## tetragonal Ba$_{2}$TeSe$_{2}$ (I4/mmm)
hybrid DFT (HSE06) results
average volume per atom: 34.7 Å3/atom

## orthorhombic Mn$_{2}$IrCo$_{2}$PdAl$_{2}$ (Pmmm)
DFT-PBEsol results
average volume per atom: 12.6 Å3/atom

## Co2Pd2Ni3 (Imm2)
EAM (force field) results
arithmetic mean of the Voigt and Reuss shear moduli: 53.63 GPa
Young's modulus (Voigt–Reuss–Hill average): 144.7 GPa
ν (Hill average): 0.349
longitudinal sound velocity v$_{l}$ (polycrystalline): 4.857 km s⁻¹
transverse wave speed c$_{T}$ in a polycrystalline solid: 2.341 km s⁻¹
Debye temperature Θ$_{D}$ from the average sound velocity: 339.5 K

## tetragonal FeAg$_{12}$In$_{3}$ (P4/mmm)
MACE-MPA-0 (machine-learned potential) results
arithmetic mean of the Voigt and Reuss shear moduli: 20.46 GPa
Young's modulus (Voigt–Reuss–Hill average): 56.34 GPa
C11: 91.14 GPa
C12: 66.54 GPa
C13: 70.49 GPa
C33: 89.61 GPa

## tetragonal K$_{2}$BaIrO$_{4}$ (I$\bar{4}$m2), under biaxial strain of -2% in the (001) plane
hybrid DFT (HSE06) results
computed energy band gap: 2.25 eV

## tetragonal NbSbO$_{5}$ (P4/nmm)
DFT-PBEsol results
computed lowest direct band-gap energy E$_{dir}$: 2.096 eV

## orthorhombic WNi (Pmma)
WC results
density of states within about 0.2 eV of the Fermi energy: 0.745 states/eV per atom
average v$_{F}$: 3.925 10⁵ m/s

## U2Nb (P6/mmm)
LAK results
E$_{form}$: 0.03 eV/atom

## trigonal CdSbAs (P3m1)
hybrid DFT (HSE06) results
remark: doubtful
average v$_{F}$: 9.726 10⁵ m/s

## B8 BaO, under biaxial strain of -3% in the (10$\bar{1}$0) plane
rigid-ion Morse (force field) results
ΔE vs. the undeformed cell: 12.16 meV atom⁻¹
average in-plane stress (tensile positive): -3.190 GPa

## D019 MoCo$_{3}$, -2% strain applied along the [1$\bar{1}$00] axis
DFT-PBEsol results
mean ε$_{trans}$: 0.554 %

## triclinic Sb$_{2}$SnTeSe$_{4}$ (P1)
evGW0@r2SCAN results
computed energy band gap: 1.71 eV